Calculated properties

When B19 WIr [Pmma] (+3.38% shear strain between [001] and [010]) is calculated with LDA (VWN), the density of states within about 0.2 eV of the Fermi level is 0.625 states/eV per atom and the mean Fermi velocity is 5.724 10⁵ m/s.
We ran PBEsol on DyHf<sub>2</sub>Zr [Pmm2, #25] and found that its density of states within about 0.2 eV of the Fermi level is 2.390 states/eV per atom, its mean Fermi velocity is 1.036 10⁵ m/s, its spin polarisation near the Fermi level is -63.18 % and its largest spin moment on one atom is 4.720 μB.
When rock-salt TiN [Fm-3m] is calculated with r2SCAN, the density of states within about 0.2 eV of the Fermi level is 0.407 states/eV per atom and the mean Fermi velocity is 7.313 10⁵ m/s.
We ran PBE on ordered W<sub>0.2</sub>Mo<sub>0.8</sub> [Fmmm, #69] and found that its density of states within about 0.2 eV of the Fermi level is 0.603 states/eV per atom.
We ran LDA on Nb2WMo [P2/m] and found that its density of states within about 0.2 eV of the Fermi level is 0.576 states/eV per atom, its mean Fermi velocity is 6.835 10⁵ m/s, its shear modulus (Hill average) is 89.16 GPa, its Young's modulus (Hill average) is 239.2 GPa, its Poisson's ratio (Hill average) is 0.342 and its longitudinal speed of sound in a polycrystal is 5.531 km/s.
We ran PBEsol on a 2D slab of CuO (cupric oxide) and found that its density of states within about 0.2 eV of the Fermi level is 0.437 states/eV per atom.
When NbSnS3Se [P3m1] (on the lattice of VSnS3Se) is calculated with r2SCAN+rVV10, the density of states within about 0.2 eV of the Fermi level is 0.368 states/eV per atom.
We ran r2SCAN+SOC on TaW2Ge3Si3 [Cm] and found that its density of states within about 0.2 eV of the Fermi level is 0.233 states/eV per atom.
When BiAuNiSn [P3m1, #156] is calculated with PBEsol, the density of states within about 0.2 eV of the Fermi level is 0.512 states/eV per atom and the mean Fermi velocity is 7.004 10⁵ m/s.
We ran PBEsol on rock-salt chromium nitride [Fm-3m, #225] (remark: not the ground state; doubtful: the average over energy may be far from the value at the Fermi level itself, and can even change the other way) and found that its density of states within about 0.2 eV of the Fermi level is 1.210 states/eV per atom.
When rock-salt yttrium antimonide is calculated with PBE, the density of states within about 0.2 eV of the Fermi level is 0.144 states/eV per atom, the Drude plasma energy (mean over directions) is 2.506 eV and the resistivity times mean free path, ρλ (mean over directions) is 56.50 10⁻¹⁶ Ω m².
When BaCoFeAs<sub>2</sub> [I-4m2, #119] ((001) plane strained biaxially by +1%) is calculated with PBE+SOC, the density of states within about 0.2 eV of the Fermi level is 0.572 states/eV per atom.